DFT results

intermetallic Au3In (space group P6_3/mmc)
functional: DFT-PBEsol
resistivity from phonons at 300 K (in the basal plane): 13.29 μΩ cm
resistivity from phonons at 300 K (along c): 9.232 μΩ cm
electron-phonon coupling constant λ: 0.610
electrons' mean free path at 300 K: 8.192 nm

lanthanum copper arsenide (LaCuAs) (space group P-6m2)
functional: DFT-r2SCAN
resistivity from phonons at 300 K (in the basal plane): 80.72 μΩ cm
resistivity from phonons at 300 K (along c): 138.7 μΩ cm
electron-phonon coupling constant λ: 0.845
electrons' mean free path at 300 K: 2.224 nm